DFT results

Calculations on Cr2Co3Ni3 (space group Fmmm) with PBEsol (remark: doubtful) yield a calculated energy gap of 0.00 eV.
With HSEsol, we obtain for the (100) facet of Cd₄HgSeTe₄ (space group #44) (d_slab = 9.1 Å) a calculated energy gap of 1.88 eV.
With r2SCAN, we obtain for the (100) facet of CaPd₄In₂ (space group #140) (d_slab = 7.9 Å) a calculated energy gap of 0.00 eV.
With HSE06, we obtain for the (100) facet of PtPd₂Ag₆ (space group #12) (d_slab = 8.4 Å) a calculated energy gap of 0.00 eV.
Calculations on the (110) facet of Mg₂HfO₄ (space group #12) (d_slab = 12.6 Å) with r2SCAN yield a calculated energy gap of 3.74 eV.
With mBEEF, we obtain for TaIr₂Cu (space group #139) a calculated energy gap of 0.00 eV.
With PBEsol, we obtain for La2Rh2Pd (space group Immm) a calculated energy gap of 0.00 eV.
With r2SCAN, we obtain for the (100) facet of ZrMoSi (space group #62) (d_slab = 6.9 Å) a calculated energy gap of 0.00 eV.
With PBEsol+DMFT, we obtain for the (010) facet of NiAgSe₃ (space group #12) (d_slab = 5.8 Å) a calculated energy gap of 0.00 eV.
Calculations on the (110) facet of TaPtCuZn (space group #216) (d_slab = 17.4 Å) with HSE06 yield a calculated energy gap of 0.00 eV.
With r2SCAN, we obtain for a (001) thin film of Ti₃Zn₂O (about 8 Å thick, orientation given in the ordered crystal's axes, with hafnium in place of the outermost titanium) a calculated energy gap of 0.00 eV.
Calculations on a (110) thin film of CdSiSb₂ (about 9 Å thick, orientation given in the ordered crystal's axes, with phosphorus in place of the outermost antimony) with HISS yield a calculated energy gap of 1.14 eV.